atomic O adsorbed on Cu(111) by RPBE//rev-vdW-DF2 (remark: the same calculation in rev-vdW-DF2 missed its lab check) → formation energy (against H2O(g) and H2(g)) 1.10 eV